{"compound": "4H-Ge(0001) slab", "system": "film thickness: 13.3 Å, termination: H", "method": "rev-vdW-DF2", "E_vac − E_VBM [eV]": 4.52}